DFT results

4H-carborundum, Ta_Si defect, 4H polytype, charge -1, spin 1, on the quasi-cubic site of Si, about C3v symmetry, nucleus: Si with 4 C at 1.83 to 1.90 Å, 3.14 Å from the atom with the most spin, mean of 6 alike | DD-PBE0 on HSE06 geometries | site spin magnetisation (Voronoi-cell integration): 0.023 electrons